compound	system	functional	remark	result
clean (0001) facet of Ru	reaction AlHMe2 → AlCH3* + H* + CH3* (in which further bonds part too; AlHMe2 = hydridodimethylaluminium), 1.01 nm² supercell	RPBE//r2SCAN+rVV10	not checked against measurements	reaction energy (from the separated reactants to the adsorbed products, with the surface annealed) -2.26 eV
clean (111) facet of Cu	reaction Ru(tmm)(CO)3 → C7H5O3Ru* + H* (by C-H scission; Ru(tmm)(CO)3 = tricarbonyl(trimethylenemethane)ruthenium), 0.88 nm² supercell	RPBE//r2SCAN+rVV10	not checked against measurements	reaction energy (from the separated reactants to the adsorbed products) 2.18 eV
pristine TiN(100)	reaction LaCp3 → C15H14La* + H* (by C-H scission, on the surface's metal atoms; LaCp3 = tris(cyclopentadienyl)lanthanum) at a full inhibitor layer of aniline (bound by aniline → C6H6N* + ½ H2; 4.5 per nm²), less one molecule per cell,, 1.78 nm² supercell	optB88-vdW//r2SCAN+rVV10	not checked against measurements; other bonds change too	reaction energy (from the separated reactants to the adsorbed products) -0.19 eV
amorphous HfO2 with 6.7×10¹⁴ OH/cm²	reaction O-H* + ZrCp(NMe2)3 → O-Zr(C5H5)(NMe2)2* + HNMe2 (ZrCp(NMe2)3 = (cyclopentadienyl)tris(dimethylamido)zirconium) at a full inhibitor layer of (dimethylamino)trimethylsilane (bound by SiMe3(NMe2) + H* → SiC3H9* + C2H7N; 2.5 per nm²), 1.19 nm² supercell	rev-vdW-DF2//r2SCAN+rVV10	not checked against measurements; a surface atom is drawn up, over an unknown barrier; one patch of a glass that a learned potential made; other bonds change too	reaction energy (from the separated reactants to the separated products) 0.27 eV
amorphous Al2O3 with 7.2×10¹⁴ OH/cm²	reaction O-[C3H9Si]* + MoO2(acac)2 → O-MoO(acac)2(O[C3H9Si])* (MoO2(acac)2 = bis(acetylacetonato)dioxomolybdenum) at a full inhibitor layer of (dimethylamino)trimethylsilane (bound by SiMe3(NMe2) + H* → SiC3H9* + C2H7N; 2.7 per nm²), less one molecule per cell,, 1.11 nm² supercell	rev-vdW-DF2//r2SCAN+rVV10	not checked against measurements; one patch of a glass that a learned potential made; the slab has a lower form	reaction energy (from the separated reactants to the adsorbed products) -0.83 eV
β-Si3N4(0001) with 6.0 OH and 6.0 NH per nm², carrying the product of O-H* + MoCp2H2 → O-MoH(C5H5)2* + H2	reaction MoH(C5H5)2* + H2 → MoH2(C5H5)* + CpH, 1.50 nm² cell	HSE06-D3(BJ)//r2SCAN+rVV10	not checked against measurements; the gaseous product is hardly bound there; the slab has a lower form	reaction energy (from the separated reactants to the adsorbed products) 2.19 eV
hydroxylated m-ZrO2(-111) with 4.5 bridging OH/nm²	reaction Mo(cht)(CO)3 → Mo(cht)(CO)2* + CO (Mo(cht)(CO)3 = tricarbonyl(cycloheptatriene)molybdenum), 1.33 nm² supercell	rev-vdW-DF2//r2SCAN+rVV10	not checked against measurements	reaction energy (from the separated reactants to the adsorbed products) 0.04 eV; reaction energy (from the separated reactants to the separated products) 0.24 eV; desorption energy of the gaseous product 0.20 eV
bare C54-TiSi2(001)	reaction C4H9S* + H2O → BuSH + OH* at a full inhibitor layer of butanethiol (bound by BuSH → C4H9S* + H*; 5.1 per nm²), 1.57 nm² cell	r2SCAN+rVV10	this method missed its lab check on layers' densities and losses; the slab has a lower form	reaction energy (from the separated reactants to the adsorbed products) -0.07 eV; reaction energy (from the separated reactants to the separated products) 0.81 eV; reaction energy (from the separated reactants to the separated products, with the surface annealed) 0.71 eV; desorption energy of the gaseous product 0.88 eV
methylated amorphous SiO2 (a model of SiOCH), with 2.8 Si-CH3 and 1.4 OH per nm², carrying the product of O-H* + Mo(cht)(CO)3 → O-Mo(CO)3(cht·H)*	reaction Mo(CO)3(cht·H)* + H2 → MoH(CO)3* + cht·H2, 1.45 nm² cell	HSE06-D3(BJ)//r2SCAN+rVV10	not checked against measurements; one patch of a glass that a learned potential made; the precursor's own reaction is doubtful; the slab may have a lower form	reaction energy (from the separated reactants to the adsorbed products) -0.50 eV; reaction energy (from the separated reactants to the separated products) 0.56 eV; reaction energy (from the separated reactants to the separated products, with the surface annealed) 0.33 eV; desorption energy of the gaseous product 1.06 eV
Mo native oxide, modeled as a-MoO3 with 4.1 OH/nm²	reaction O-H* + Ru(EtCp)2 → O-Ru(EtCp)* + EtCpH (Ru(EtCp)2 = bis(ethylcyclopentadienyl)ruthenium) at a full inhibitor layer of pyridine (bound by pyridine → C5H4N* + H*; 2.0 per nm²), less one molecule per cell,, 1.46 nm² supercell	HSE06-D3(BJ)//r2SCAN+rVV10	not checked against measurements; one patch of a glass that a learned potential made	reaction energy (from the separated reactants to the separated products) 1.45 eV
amorphous WO3 with 4.1 OH per nm² (a model of tungsten's native oxide)	reaction O-H* + MoO2Cl2 → O-MoO2Cl* + HCl at a full inhibitor layer of 3-hexyne (bound by hexyne + H* → C6H11*; 2.7 per nm²), less one molecule per cell,, 1.46 nm² cell	optB88-vdW//r2SCAN+rVV10	not checked against measurements; one patch of a glass that a learned potential made	reaction energy (from the separated reactants to the adsorbed products) -0.27 eV; reaction energy (from the separated reactants to the separated products) 0.12 eV
(0001)-oriented hexagonal La2O3 with a hydroxyl-terminated surface carrying 10.0 OH sites per nm²	reaction O-H* + HfCl4 → O-HfCl3* + HCl at a full inhibitor layer of butanethiol (bound by BuSH + OH* → C4H9S* + H2O; 5.8 per nm²), 1.20 nm² supercell	ωB97M-V//r2SCAN+rVV10	not checked against measurements; other bonds change too; the slab has a lower form; the surface has many forms, and lower ones may exist	reaction energy (from the separated reactants to the separated products) 0.87 eV